- fluorite-type CoSi2 (Fm-3m), dilute Te solute: r2SCAN ΔH_sol(Te) 1.93 eV, E_sol(Te) at the solubility limit 1.98 eV, change in supercell volume due to one Te atom 10.5 Å^3, solute–vacancy binding energy of tellurium 0.57 eV